Calculated properties

Within HSE, stannite-type Cu2GeS4Zn is found to have a calculated widest gap near the Fermi level of 1.712 eV and a calculated gap between filled and empty levels of 1.712 eV. In experiments on it, the band gap is 2.25 eV (stannite, 300 K, direct).